Calculated properties

ordered HgSe0.5Te0.5 in #121
functional: DFT (LDA)
remark: doubtful: it includes the strain energy of another functional's geometry
energy measured from that of the P-4m2 ordering with an unlike-pair fraction of 33%: -1.187 meV atom⁻¹